Simulation summary

Formula, Space group, Method, Result
Y3Mn4Ge4, Immm, r2SCAN, states at the Fermi level per eV per atom of its element (Y 4d) 0.73; states at the Fermi level per eV per atom of its element (Mn 3d) 0.64; states at the Fermi level per eV per atom of its element (Ge 4s) 0.013; states at the Fermi level per eV per atom of its element (Ge 4p) 0.15
CaYPt4, F-43m, r2SCAN, unscreened plasma energy of free electrons 4.74 eV; lowest plasmon 11.93 eV; sunlight absorbed by an opaque piece 39 %; daylight through a 10 nm film 21 %; mean interband ε2 from 800 to 2500 nm 38
C12H25Cl3CuN4, "R3, No. 146", r2SCAN+rVV10, elastic constant (C15) 0.0 GPa
Rh4NiCa2As3, "P-4m2, No. 115", r2SCAN, states at the Fermi level 0.51 per eV per atom
ZnZrGe, "Pnma, No. 62", r2SCAN, colour CIELAB (L*) 77; colour CIELAB (a*) 1; colour CIELAB (b*) 3; colour CIELAB (C*) 3
GeAsTe3, "P-31m, No. 162", r2SCAN+rVV10, "electrons per atom (filled shells, Ge 4s) 1.4; band centre from the valence band top (filled shells, Ge 4s) -9.77 eV; electrons per atom (filled shells, Ge 4p) 2.6; band centre from the valence band top (filled shells, Ge 4p) -4.92 eV; electrons per atom (filled shells, As 4s) 2.0; band centre from the valence band top (filled shells, As 4s) -10.72 eV"
Zn5Ca2Si3, "P4mm, No. 99", r2SCAN, mean Bader basin volume (Ca) 13.8 Å³; mean Bader basin volume (Zn) 16.8 Å³; mean Bader basin volume (Si) 22.3 Å³
Zr3TaC4, Pm-3m, r2SCAN, elastic constant (C11) 537 GPa; elastic constant (C12) 117 GPa; elastic constant (C44) 188 GPa
CsUBr6 (cesium hexabromouranate(V)), "R-3m, No. 166", HSE06, theoretical least direct gap 2.67 eV
SrAg3Co4O12, Im-3, r2SCAN+U, permittivity at 633 nm (ε1) 7.3; permittivity at 633 nm (ε2) 8.0
Ru3CrTi4, "P4/mmm, No. 123", r2SCAN, field gradient Vzz (Cr) 1.94 ×10²¹ V/m²; field gradient's asymmetry (Cr) 0.00; quadrupole coupling size (Cr) 7.04 MHz; highest NQR line (Cr) 3.52 MHz
Y2Rh3In, P-3m1, r2SCAN, mean Bader basin volume (Y) 13.8 Å³; mean Bader basin volume (Rh) 22.1 Å³; mean Bader basin volume (In) 17.8 Å³